Calculated properties

ZnSrTeO5 (C2/c) / PBEsol / average electron effective mass 0.34 m_e
In3AlS6 (Cm) / r2SCAN+D4 / average electron effective mass 0.58 m_e
MgIn2S4 (P-42m) / LMBJ / average electron effective mass 0.31 m_e
ZrLi4S4 (I-42m) / HSE12s / average electron effective mass 0.71 m_e